Simulation summary

the gas-phase dissociation GaOI⁻ → GaO + I⁻; ωB97M-V//ωB97X-D3(BJ) (remark: not checked against measurements); 0 K dissociation energy 1.40 eV
the gas-phase dissociation PtOCl⁻ → PtCl + O⁻; ωB97M-V//ωB97X-D3(BJ) (remark: not checked against measurements; unsure, as CCSD(T) disagrees); 0 K dissociation energy 5.70 eV
gas-phase fragmentation of the Sb(OH)2⁻ anion to Sb(OH)⁻ and neutral OH; ωB97M-V//ωB97X-D3(BJ) (remark: not checked against measurements); 0 K dissociation energy 3.36 eV
gas-phase dissociation SiEt2⁻ → SiEt⁻ + C2H5; ωB97M-V//ωB97X-D3(BJ) (remark: not checked against measurements); 0 K dissociation energy 2.70 eV